{"compound": "NiPdSi2", "space_group": "P21", "method": "SCAN", "remark": "doubtful: it includes the strain energy of another functional's geometry", "formation energy [eV per atom]": -0.3}
{"compound": "hcp Zn", "system": "+2.25% biaxial strain in the (11-20) plane", "method": "LDA", "lowest optical phonon at the zone centre (negative if imaginary) [cm⁻¹]": 70.33}